First-principles data

Co1 Ru1 Sc4 [I422] was studied in PET-OMat-S (machine-learned potential), where its formation energy equals -0.34 eV per atom.
AuPS2 [Pm] was studied in rVV10, where its electron effective mass equals 0.36 electron masses.